DFT-HSE06 predicts that Cs3MnI5 (space group I4/mcm) has a computed width of the largest electronic gap close to E_F of 4.306 eV, a computed highest occupied to lowest unoccupied eigenvalue gap of 4.306 eV and a maximum local spin moment of 4.598 μB.